Within r²SCAN, LaSeO3H (space group P21/m) is found to have a volume of 19.4 Å3/atom.
Within r²SCAN, Ba6Cd2In3Na (space group Immm, No. 71) (biaxially strained by -1% in the (010) plane) is found to have a volume of 38.9 Å3/atom.
Within r²SCAN, In5GaP4Sb2 (space group C222) (-0.5% uniaxial strain along [010]) is found to have a volume of 27.5 Å3/atom.
AsAuSr2 (space group Fm-3m, No. 225) was studied in r²SCAN, where its volume equals 27.6 Å3/atom.
Within rev-vdW-DF2, lanthanum tungsten nitride (LaWN3) (space group Pm, No. 6) is found to have a volume of 12.9 Å3/atom.
Within GGA-PBEsol, Ge2LaO7Sc (space group C2, No. 5) is found to have a volume of 13.6 Å3/atom.
Ba2CoNZn (space group P4/mmm, No. 123) was studied in GGA-PBEsol, where its volume equals 22.7 Å3/atom.
Y4Au3Li (space group P4/mmm) (-2.4% biaxial strain in the (001) plane) was studied in vdW-DF-C09, where its volume equals 22.0 Å3/atom.